DFT results

| compound | space group | case | theory | remark | result |
|---|---|---|---|---|---|
| SrCuP | P63/mmc | neutral Cu vacancy, 24-atom cell, from the pure elements | SCAN | doubtful: it includes the strain energy of another functional's geometry | E_form 0.61 eV |
| FeCoPtNi | #47 | gold at the platinum position (Au(Pt)), 25% Au doping, -1% biaxial strain in the (001) plane ({001} in the parent tetragonal cell) | DFT (PBEsol) | - | density of states within about 0.4 eV of the Fermi energy 0.827 states/eV per atom; spin polarization around the Fermi energy -51.14 %; net spin magnetisation per cell 22.06 μB; largest single-site spin moment (m_max) 2.857 μB |
| Zn₅S₃Se₂ | #119 | gallium at the zinc position (Ga(Zn)) (next to 4 S), site fraction 1/25 | DFT (r2SCAN) | - | substitution energy E_sub 1.81 eV |
| CoNiB₂ (110) | #38 | d_slab = 5.2 Å | DFT (PBE) | - | vacuum work function 5.31 eV |
| gamma-tellurium dioxide (010) | #19 | d_slab = 5.1 Å | DFT (PBE) | - | ⟨dNN⟩ 1.874 angstrom; slab thickness between the outermost nuclei 4.330 angstrom; shortest interatomic contact 1.810 angstrom |
| HfTiGe₂ (010) | #38 | d_slab = 7.7 Å | DFT (PBEsol) | - | density of states within about 0.2 eV of the Fermi energy 0.788 states/eV per atom |
| Ta₃Hf₃Sb₂ | #25 | - | SevenNet-l3i5 (machine-learned potential) | - | volume per atom 20.2 Å3/atom |
| Hg2Zn2S3Se | P3m1 | neutral Zn-on-Hg antisite (next to 1 S and 3 Se), 32-atom cell, from the pure elements | DFT (PBEsol) | - | E_form -1.23 eV |